DFT results

r²SCAN run on Pt9Ca2Sr (C2/m, No. 12), substitutional hafnium on the calcium site (Hf_Ca), 1-in-6 replacement finished: substitutional energy = 0.78 eV
r²SCAN+rVV10 run on TlSnCl3 (R-3), Ga substituting for Sn, 1 in 6 (remark: doubtful: it includes the strain energy of another functional's geometry) finished: substitutional energy = 1.13 eV
GGA-PBEsol run on PtSbSe (P3m1, No. 156), substitutional molybdenum on the antimony site (Mo_Sb), 1-in-9 replacement finished: substitutional energy = 1.23 eV
HSE run on Sr3Fe3Si2NbO14 (P321), B substituting for Si, 1 in 6 (remark: not the ground state) finished: substitutional energy = 4.57 eV
LDA run on R-phase FeBiO3, substitutional lithium on the iron site (Li_Fe), 1-in-8 replacement (remark: doubtful: it includes the strain energy of another functional's geometry) finished: substitutional energy = -1.53 eV
LDA run on tetradymite-type Sb2SeTe2, substitutional arsenic on the selenium site (As_Se), 1-in-13 replacement (remark: doubtful: it includes the strain energy of another functional's geometry) finished: substitutional energy = 0.92 eV
GGA-PBEsol run on CrB4 (Immm), P substituting for B, 1 in 24 finished: substitutional energy = 1.51 eV
HSE run on Si5C (P2/m), As substituting for Si (site 3 of 5), 1 in 20 finished: substitutional energy = -0.19 eV
LDA run on InGa3As3Sb (P3m1), Al substituting for Ga (next to 1 As and 3 Sb), 1 in 12 (remark: doubtful: it includes the strain energy of another functional's geometry) finished: substitutional energy = -0.12 eV
r²SCAN run on Ga2Se3 (I41md), Sb substituting for Se (3-fold site), 1 in 24 finished: substitutional energy = 2.07 eV
PET-OMat-S (machine-learned potential) run on Al6Fe5 (C2/m, No. 12), substitutional ruthenium on the iron site (Ru_Fe) (8-fold site), 1-in-15 replacement finished: substitutional energy = -0.58 eV
GGA-PBEsol run on GaNa3I4 (I4/mmm, No. 139), substitutional silicon on the gallium site (Si_Ga), 1-in-4 replacement finished: substitutional energy = 2.48 eV
HSE run on ZrPtIn5 (P4/mmm), Ag substituting for In (11-fold site), 1 in 20 finished: substitutional energy = -0.46 eV
HSE run on VAgSrO4 (P21/m, No. 11), substitutional lead on the silver site (Pb_Ag), 1-in-4 replacement (remark: doubtful: it includes the strain energy of another functional's geometry) finished: substitutional energy = 0.18 eV
r²SCAN run on InAl7As7Sb (Cm), P substituting for As (site 1 of 7), 1 in 21 finished: substitutional energy = -0.14 eV
r²SCAN+D3(BJ)-ATM run on SnPt2LaP (Cmme, No. 67), substitutional carbon on the phosphorus site (C_P), 1-in-6 replacement (remark: doubtful: it includes the strain energy of another functional's geometry) finished: substitutional energy = 3.64 eV
HSE run on AlCu4Ca2Ge3 (C222, No. 21), substitutional iron on the copper site (Fe_Cu) (site 2 of 3), 1-in-12 replacement finished: substitutional energy = 0.15 eV
SevenNet-l3i5 (machine-learned potential) run on Ba3Mg4La (P4/mmm), Ca substituting for La, 1 in 4 (remark: doubtful: it relaxed to a cell whose proportions differ from the given one's by over 8%) finished: substitutional energy = -0.08 eV
optB88-vdW run on Ga2Sc2La (I4/mmm, No. 139), substitutional tantalum on the scandium site (Ta_Sc), 1-in-10 replacement (remark: doubtful: it includes the strain energy of another functional's geometry) finished: substitutional energy = 1.08 eV
MS-PBEl run on Zr2Al4C5 (R-3m, No. 166), substitutional silver on the zirconium site (Ag_Zr), 1-in-6 replacement (remark: doubtful: it includes the strain energy of another functional's geometry) finished: substitutional energy = 6.68 eV
r²SCAN+rVV10 run on Pt3Rb2S4 (Fmmm, No. 69), substitutional oxygen on the sulfur site (O_S), 1-in-16 replacement finished: substitutional energy = 0.34 eV
r²SCAN+SOC run on InTi3N (C2/m, No. 12), substitutional silicon on the indium site (Si_In), 1-in-6 replacement (remark: doubtful: it includes the strain energy of another functional's geometry) finished: substitutional energy = -0.68 eV
r²SCAN+SOC run on Ga2In5P3Sb4 (Cm, No. 8), substitutional mercury on the indium site (Hg_In) (site 3 of 5), 1-in-15 replacement (remark: doubtful: it includes the strain energy of another functional's geometry) finished: substitutional energy = 0.72 eV
HSE06+D3(BJ) run on 4H-SnS2 (P63mc), Lu substituting for Sn, 1 in 8 finished: substitutional energy = -2.23 eV
HSE run on SnGaBaH (P3m1, No. 156), substitutional arsenic on the tin site (As_Sn), 1-in-9 replacement (remark: doubtful) finished: substitutional energy = 0.06 eV
r²SCAN+SOC run on Pb6SSe3Te2 (Pmm2, No. 25), substitutional bismuth on the lead site (Bi_Pb) (site 1 of 6), 1-in-24 replacement (remark: doubtful: it includes the strain energy of another functional's geometry) finished: substitutional energy = 0.52 eV
r²SCAN run on In2Ba3Ge4 (C2/m, No. 12), substitutional gallium on the germanium site (Ga_Ge) (next to 3 In), 1-in-12 replacement finished: substitutional energy = 0.38 eV
MACE-MPA-0 (machine-learned potential) run on HgCdSeTe (P3m1, No. 156), substitutional antimony on the selenium site (Sb_Se) (site 1 of 3), 1-in-9 replacement finished: substitutional energy = 0.94 eV
r²SCAN run on Zr3Al2Zn3N8 (Cm, No. 8), substitutional sulfur on the nitrogen site (S_N) (site 5 of 6), 1-in-16 replacement finished: substitutional energy = -0.53 eV
HSE run on CsRbCd2Sb2 (P4mm), Si substituting for Sb (site 1 of 2), 1 in 8 (remark: doubtful: it includes the strain energy of another functional's geometry) finished: substitutional energy = 2.02 eV
PET-MAD-S 1.6 (machine-learned potential) run on Ag4Zn (C2/m), Cu substituting for Ag (next to 8 Ag and 4 Zn), 1 in 28 finished: substitutional energy = 0.24 eV
LDA run on Ge4SeTe3 (Cm, No. 8), substitutional phosphorus on the selenium site (P_Se), 1-in-4 replacement finished: substitutional energy = 0.82 eV